Simulation summary

Within r2SCAN meta-GGA, Ge substituting for Ti in amorphous Ti₃₈B₂₅N₃₇ (unweighted average over sites) (remark: not checked against measurements; a learned potential made the glass; other atoms move most in some hops; some hops don't start from their lowest state; sites were chosen for an easy hop of the host's atom) is found to have an activation barrier for a jump into an adjacent vacant Ti site of 0.55 eV and a vacancy-mechanism activation energy referenced to Ti self-diffusion, ΔE_m − E_b with E_b positive for attraction of -0.78 eV.
Within PBEsol on r²SCAN geometries, K substituting for Ti in amorphous TiB₂ (unweighted average over sites) (remark: not checked against measurements; a learned potential made the glass; sites were chosen for an easy hop of the host's atom) is found to have an activation barrier for a jump into an adjacent vacant Ti site of 0.63 eV.
Within r2SCAN meta-GGA, B substituting for Ti in amorphous Ti₄₂Si₈N₅₀ (unweighted average over sites) (remark: not checked against measurements; a learned potential made the glass; some hops don't start from their lowest state; sites were chosen for an easy hop of the host's atom) is found to have an activation barrier for a jump into an adjacent vacant Ti site of 0.51 eV.